First-principles data

crystal  symmetry  case  theory  net magnetization [Bohr magnetons per atom]
NbVO4  I41md, tetragonal  -4.5% uniaxial strain along [001]  vdW-DF-cx  0.3
Ca2CrO4  I4/mmm  +1.5% biaxial strain in the (001) plane  PBE  0.3